Computed values

breaking of the Si-N bond in a cluster model of SiCN, Si(CH3)2(NH2)-NHSiH3, on reaction with H3PO4 in the aqueous phase, 3 additional explicit water molecules, 1 M etchant, associative mechanism
functional: PBE0-D3(BJ)/SMD//B3LYP-D4
remark: this method missed its lab check; ωB97M-V's Si-N barriers are far below those from measured etch rates
Gibbs energy barrier at 25 °C (largest rise from the reactants or any minimum reached first): 37.0 kJ/mol
log10 of the Eyring rate per bond in s⁻¹ (25 °C, 1 mol/L of etchant): 6.3

Al(C2H5)2(C5H7O2) at the Al/Co-terminated CoAl (110) surface, acac: acetylacetonate
functional: rev-vdW-DF2
remark: the program warned about an electronic state
shortest bond from adsorbate H to surface Co: 1.77 Å
shortest bond from adsorbate C to surface Co: 2.01 Å
shortest bond from adsorbate C to surface Al: 2.49 Å
shortest bond from adsorbate O to surface Al: 1.90 Å
Al-C bond length within the adsorbate: 1.97 Å
longest C-C bond length within the adsorbate: 1.54 Å

2×1-reconstructed Si(100) with both atoms of each dimer terminated by one H apiece, reaction BCl3 → BCl2* + Cl* (opening one of the surface's Si-Si bonds), A = 1.18 nm², P = 10 Pa
functional: transition-state theory on HSE06-D3(BJ)//r2SCAN+rVV10
remark: r2SCAN+rVV10 missed its lab check on sticking probabilities; with estimated vibrations
log10 of the net rate per site in s⁻¹, ignoring competing reactions (150 °C): -18.4
log10 of the net rate per site in s⁻¹, ignoring competing reactions (250 °C): -14.8
log10 of the net rate per site in s⁻¹, ignoring competing reactions (350 °C): -12.4
log10 of the net rate per site in s⁻¹, ignoring competing reactions (450 °C): -11.2

amorphous SiO2 with 4.1 OH per nm², reaction O-H* + HfI4 → O-HfI3* + HI at a full inhibitor layer of acetic acid (bound by AcOH + OH* → C2H3O2* + H2O; 3.4 per nm²), 1.45 nm² cell, gas at 10 Pa
functional: transition-state theory on ωB97M-V//r2SCAN+rVV10
remark: not checked against measurements; a higher saddle may lie on the way; an unconfirmed saddle; one patch of a glass that a learned potential made; the slab has a lower form; with estimated vibrations
Arrhenius activation energy of the reaction from the adsorbed state (250 °C): 0.75 eV
log10 of the rate constant of the reaction from the adsorbed state in s⁻¹ (250 °C): 5.9
log10 of the reverse rate constant in s⁻¹ (250 °C): 7.6
log10 of the reaction probability per collision (250 °C): 0.0

tetragonal P42/nmc Hf0.5Zr0.5O2 with Si substituting 9.38% of the cations, fully relaxed Zr15Hf14Si3O64 supercell, one special quasi-random structure
functional: r2SCAN+rVV10
remark: the tetragonal cell is distorted, and is tetragonal only on average
density: 7.799 g/cm³

SiC (#216), γ-line for a rigid shift of 1/2[1-10] on the (111) plane, shuffle set, 3% tensile strain normal to the slip plane, including work against the constant normal stress
functional: PBEsol on r2SCAN geometries
remark: not checked against measurements
unstable stacking fault energy (also relaxed sideways): 3267 mJ/m²

the gas-phase reaction ZnI2 → ZnI + I
functional: CCSD(T)//PBE0-D3(BJ)
reaction enthalpy at 298 K: 314.7 kJ/mol

amorphous InGaZnO4 of low density (5.53 g/cm³), O atom (neighbours Ga at 1.82 Å (which has 4 O), Zn at 1.95 Å (4 O), Ga at 1.96 Å (3 O); 3.04 Å from the defect) at an O vacancy (charge 0; the missing O was bonded to 1 In and 2 Ga; nearest metals Ga at 1.5 Å, In at 1.7 Å, Ga at 2.5 Å, Zn at 3.3 Å and In at 3.4 Å)
functional: LAK on r2SCAN geometries
remark: such values missed their lab check; a learned potential made the glass
quadrupole coupling C_Q of ¹⁷O: 4.48 MHz
field-gradient asymmetry η: 0.48